Computed values

Compound & Space group & Functional & Energy of mixing from AgBr and AgCl in the F-43m structure [meV/atom] \\
\hline
Ag2BrCl & P-4m2 & GFN1-xTB (tight binding) & -8.985 \\